| Compound | Case | Theory | Wiberg bond order from Pd to the ligand's O | Wiberg bond order from Pd to hydroxide | Lowest Wiberg bond order from Pd to water | Highest Wiberg bond order from Pd to water |
|---|---|---|---|---|---|---|
| water-solvated [Pd(NO₃)(OH)(H₂O)₂] complex | square planar, singlet, ligand bound by 1 O; ligand, in any protonation state: nitrate | ωB97M-V/SMD//B3LYP-D4 with no outer waters | 0.33 | 0.56 | 0.24 | 0.28 |